TiN(100) (clean surface), surface Ti atom (bonded to 5 N, and to I of the adsorbate; level with the adsorbate-free surface's top heavy atom; one of 2 alike) beside intact adsorbed SiH2I2, surface coverage 0.86 nm⁻²
functional: r2SCAN ΔSCF on r2SCAN+rVV10 geometries
remark: its lab check passed, but had no case like this; partly dissociated, with a bond stretched by over 18%; its calibration, in a metal, may not carry over
Ti 2p3/2 core-electron binding energy (CEBE) from EF on a scale anchored to one measured line: 454.99 eV